DFT results

TiPdGe in No. 189
functional: r2SCAN-L
density of states within about 0.4 eV of the Fermi level: 0.633 states/eV per atom

rock-salt GaTe in No. 225
functional: r2SCAN
density of states within about 0.4 eV of the Fermi level: 0.350 states/eV per atom

TaCoNi in No. 74
functional: PBEsol
density of states within about 0.4 eV of the Fermi level: 1.216 states/eV per atom
shear modulus (Hill average): 126.7 GPa
Young's modulus (Hill average): 327.8 GPa
highest zone-centre vibration of the computed cell: 404.4 cm⁻¹
Poisson's ratio (Hill average): 0.293
longitudinal speed of sound in a polycrystal: 5.684 km/s

GaPV2O8 in No. 12, on the lattice of AlGaV2O8
functional: rVV10
density of states within about 0.4 eV of the Fermi level: 0.385 states/eV per atom
spin polarisation near the Fermi level: 89.32 %
largest spin moment on one atom: 0.874 μB

PdAuCuSn in No. 2
functional: r2SCAN
density of states within about 0.4 eV of the Fermi level: 0.389 states/eV per atom
highest zone-centre vibration of the computed cell: 179.6 cm⁻¹

Ag3PoF in Pm-3m
functional: PBEsol
density of states within about 0.4 eV of the Fermi level: 0.199 states/eV per atom

Ta2NiAl3 in No. 194, at 5 GPa
functional: PBEsol
density of states within about 0.4 eV of the Fermi level: 0.432 states/eV per atom

CaHfZrIr2 in No. 119
functional: MS1
density of states within about 0.4 eV of the Fermi level: 0.606 states/eV per atom
energy of mixing from CaHf2Ir2 and CaZr2Ir2 in the I4/mmm structure: 2.118 meV/atom

ordered Ir3Si0.5Ge0.5 in No. 121
functional: PBEsol
density of states within about 0.4 eV of the Fermi level: 0.603 states/eV per atom
shear modulus (Hill average): 126.2 GPa
Young's modulus (Hill average): 334.8 GPa
highest zone-centre vibration of the computed cell: 417.7 cm⁻¹
energy of mixing from Ir3Si and Ir3Ge in the I4/mcm structure: 2.667 meV/atom
Poisson's ratio (Hill average): 0.327

TiFe2Co2Au in No. 44
functional: r2SCAN+rVV10
remark: doubtful
density of states within about 0.4 eV of the Fermi level: 0.640 states/eV per atom
spin polarisation near the Fermi level: -41.97 %
largest spin moment on one atom: 2.772 μB
energy of mixing from TiCo4Au and TiFe4Au in the F-43m structure: -49.93 meV/atom

TiNb2Ru3 in No. 123
functional: HSE06
density of states within about 0.4 eV of the Fermi level: 0.702 states/eV per atom

V4MoAl in No. 123
functional: optB86b-vdW
density of states within about 0.4 eV of the Fermi level: 0.991 states/eV per atom

Ge2SnTe4 in C2/m
functional: PBEsol
density of states within about 0.4 eV of the Fermi level: 0.396 states/eV per atom

Sn3Te5Se in No. 146
functional: LDA
density of states within about 0.4 eV of the Fermi level: 0.498 states/eV per atom
shear modulus (Hill average): 13.47 GPa
Young's modulus (Hill average): 37.31 GPa
highest zone-centre vibration of the computed cell: 157.8 cm⁻¹
energy of mixing from SnSe2 and SnTe2 in the P-3m1 structure: 12.73 meV/atom
Poisson's ratio (Hill average): 0.385

GeSi5C5Sn in No. 156
functional: MS2
density of states within about 0.4 eV of the Fermi level: 0.105 states/eV per atom

Fe2CoB2 in P2/m
functional: PBEsol+SOC
density of states within about 0.4 eV of the Fermi level: 0.921 states/eV per atom
largest spin moment on one atom: 1.776 μB
largest orbital moment on one atom, in size: 0.078 μB